Computed values

compound; system; theory; remark; result
interstitial H near the interface of Al2O3 on cation-terminated In0.5Ga0.5As(001); 0.4 Å into the amorphous Al2O3 from interface 1, the upper cation-terminated (001) face of In0.5Ga0.5As against Al2O3, bonded to 1 O at charge +1, bonded to 1 In at charge -1; HISS; "one site in one model; one charge is only metastable; the H stays a proton, with its electrons on the stack's own atoms; a charge may be bound only by the small cell; the same calculation in HSE06 missed its lab check"; defect transition level (+1/0) above EV of In0.5Ga0.5As 1.81 eV
a Ga vacancy near the interface of pseudomorphic In0.5Ga0.5As on InP(001); 8.1 Å into the In0.5Ga0.5As from interface 1, at a site bonded to 4 As; TASK; "one site in one model; one charge is only metastable; the defect moves or rebonds away from this site; the same calculation in HSE06 missed its lab check"; defect transition level (+3/+2) above EV of In0.5Ga0.5As -0.07 eV